Calculated properties

Ir<sub>2</sub>FeCr [Pmmm, #47] was studied in r²SCAN, where its Cr 3d PDOS per atom integrated over occupied states equals 5.0, its centroid of the occupied Cr 3d PDOS (E<sub>F</sub> = 0) equals -2.36 eV, its Fe 3d PDOS per atom integrated over occupied states equals 6.5, its centroid of the occupied Fe 3d PDOS (E<sub>F</sub> = 0) equals -3.80 eV, its Ir 5d PDOS per atom integrated over occupied states equals 8.0 and its centroid of the occupied Ir 5d PDOS (E<sub>F</sub> = 0) equals -3.50 eV.